According to PBE0-D3(BJ)/SMD//B3LYP-D4, Si-Ge bond oxidation in an aqueous medium with HO₂⁻ as the oxidant (SiGe represented by a SiF₃-Ge(SiH₃)₃ cluster) (3 further explicit waters, etchant at 1 mol/L, multistep oxidation) (remark: this method missed its lab check; ωB97M-V's barriers for Ge and SiGe are far above those from measured etch rates) has a Gibbs free energy of activation ΔG‡ at 25 °C for the greatest climb from the reactants or any previously reached minimum of 23.8 kJ mol⁻¹ and a decadic logarithm of the Eyring–Polanyi rate per bond in s⁻¹ at 25 °C with etchant at 1 mol dm⁻³ of 8.6. At the HSE06 ΔSCF on r²SCAN geometries level, an O atom (neighbours Zn at 1.94 Å (which has 4 O), Zn at 1.97 Å (5 O), Zn at 1.99 Å (4 O), Zn at 2.06 Å (4 O)) in a-GaZnO (Ga:Zn = 1:5) (defect-free, quenched sample 6) (remark: not checked against measurements; a learned potential made the glass) shows an O 1s XPS binding energy shift vs. the mean over O atoms in the defect-free film of 0.04 eV.